DFT results

## Ca3P2 [No. 164], uniaxial strain ∥ [11-20]: +1%
PBEsol results
mean lateral strain ε_lat: -0.780 %

## Ni4MgS6 [No. 148], uniaxial strain ∥ [0001]: -1.5%
r2SCAN results
mean lateral strain ε_lat: 0.493 %

## TiZrHfGeO8 [No. 82], uniaxial strain ∥ [001]: +0.75%
PBEsol results
mean lateral strain ε_lat: -0.163 %

## TiHfPb2O6 [No. 99], uniaxial strain ∥ [001]: -1%
PBEsol results
mean lateral strain ε_lat: 0.250 %

## α-GaLiO2 [No. 166], uniaxial strain ∥ [0001]: -1.5%
PBEsol results
mean lateral strain ε_lat: 0.164 %

## ordered Cd0.5Hg0.5Te [No. 160], uniaxial strain ∥ [1-100]: -1%
PBEsol results
mean lateral strain ε_lat: 0.349 %

## Pt3VSe8 [No. 164], uniaxial strain ∥ [1-100]: -2%
PBE+D3(BJ) results
mean lateral strain ε_lat: 0.759 %

## WS2 [No. 194], uniaxial strain ∥ [1-100]: +4.5%
PBE+D3(BJ) results
mean lateral strain ε_lat: -0.720 %

## NbAlPb2O6 [No. 123], uniaxial strain ∥ [110]: +2%
PBE results
mean lateral strain ε_lat: -0.531 %

## MgNaAs [No. 129], uniaxial strain ∥ [001]: -0.75%
PBE results
mean lateral strain ε_lat: 0.181 %

## Mn2Ni3Pd3N2 [No. 99], uniaxial strain ∥ [001]: +0.8%
PBE results
mean lateral strain ε_lat: -0.237 %

## AgSrSF [No. 129], uniaxial strain ∥ [001]: -3.6%
PBEsol results
mean lateral strain ε_lat: 1.175 %

## 1T-HfS2 [No. 164], uniaxial strain ∥ [1-100]: -2%
PBE+D3(BJ) results
mean lateral strain ε_lat: 0.347 %

## ordered Sc0.5In0.5N [No. 166], uniaxial strain ∥ [0001]: +1.5%
PBE results
mean lateral strain ε_lat: -0.274 %

## TiZr2HfO8 [No. 121], uniaxial strain ∥ [110]: +0.5%
r2SCAN results
mean lateral strain ε_lat: -0.267 %

## ordered CdS0.5Se0.5 [No. 156], uniaxial strain ∥ [0001]: +0.5%
PBEsol results
mean lateral strain ε_lat: -0.164 %

## Bi4Te2Se [No. 166], uniaxial strain ∥ [1-100]: -0.8%
PBE+D3(BJ) results
mean lateral strain ε_lat: 0.276 %

## TiVO4 [P-421m], +3% uniaxial strain along [110]
PBEsol results
mean lateral strain ε_lat: -0.292 %

## GaAlSb2 [R3m], -0.75% uniaxial strain along [0001]
PBEsol results
mean lateral strain ε_lat: 0.163 %

## K2O6BrCl [R3m], +2.4% uniaxial strain along [1-100]
PBEsol results
mean lateral strain ε_lat: -0.834 %

## GaInSSe [No. 187], uniaxial strain ∥ [0001]: -2%
PBE+D3(BJ) results
mean lateral strain ε_lat: 0.263 %

## CsNiCl3 [P63/mmc], +1.2% uniaxial strain along [0001]
r2SCAN results
mean lateral strain ε_lat: -0.209 %

## AlYO3 [No. 167], uniaxial strain ∥ [0001]: +0.5%
PBEsol results
mean lateral strain ε_lat: -0.086 %

## PdCoMn2 [No. 123], uniaxial strain ∥ [001]: -1%
PBEsol results
mean lateral strain ε_lat: 0.375 %